Simulation summary

| Formula | Space group | Functional | Energy of mixing from Si and C in the C2/m structure [meV/atom] |
|---|---|---|---|
| SiC3 | Cm | DFT (PBEsol) | 486.1 |